First-principles data

Crystal & Case & Theory & Remark & Result \\
\hline
Mo(NMe2)4 adsorbed on amorphous SiO2 with 4.1 OH per nm² & coverage 0.69 per nm², intact & r²SCAN+rVV10 & this method missed its lab check; one small patch, and a learned potential made the glass; the surface is metastable, as it has a lower form; at best metastable, as a reacted form is lower in r2SCAN+rVV10 & adsorption energy, negative when adsorption is favourable -1.38 eV \\
AsH3 adsorbed on Ru(0001) bearing a monolayer H overlayer in fcc hollows & coverage 0.99 per nm², intact & r²SCAN+rVV10 & not checked against measurements & adsorption energy, negative when adsorption is favourable -0.27 eV \\
Cr(CO)6 on an a-HfO2 surface with an OH density of 6.7 nm⁻² & coverage 0.84 per nm², intact & rev-vdW-DF2//r²SCAN+rVV10 & not checked against measurements; one small patch, and a learned potential made the glass & adsorption energy, negative when adsorption is favourable -0.57 eV \\
Mo(CH2CHCH2)4/Mo(110) & - & rev-vdW-DF2 & this method missed its lab check & surface binding energy of the adsorbate, Eb (negative if bound) -2.42 eV; formation energy with Mo(s), CH4(g) and H2(g) as reference states 11.02 eV \\
HfCp(NMe2)3 adsorbed on Si(100)-(2×1), with one F on each dimer atom & coverage 0.85 per nm², intact & ωB97M-V//r²SCAN+rVV10 & not checked against measurements; partly dissociated, with a bond stretched by over 18%; at best metastable, as a reacted form is lower in r2SCAN+rVV10 & adsorption energy, negative when adsorption is favourable -1.46 eV \\
GaCl3 on bare alpha-Al2O3(0001) & coverage 0.73 per nm², intact & HSE06-D3//r²SCAN+rVV10 & not checked against measurements; counts from the monomer, though the vapour can be largely dimers & adsorption energy, negative when adsorption is favourable -4.74 eV \\
SiMe3(NHSiMe3) adsorbed on bare Ta(110) & coverage 0.81 per nm², intact & vdW-DF2 & the same calculation in r2SCAN+rVV10 missed its lab check & adsorption energy, negative when adsorption is favourable -0.50 eV \\